DFT-HSE06 run on SrCd₅ (space group P6/mmm) (remark: without LO-TO splitting) finished: highest Γ-point phonon frequency = 133 cm-1